Simulation summary

Formula	Case	Theory	Remark	Fermi-level-independent charge state within the band gap of Si [e]
regular Si-Si bond near the nitrided SiO$_{2}$/Si(001) interface	1.2 Å from interface 1 on the Si side	HISS	one site in one model; shallow levels aren't counted	0.00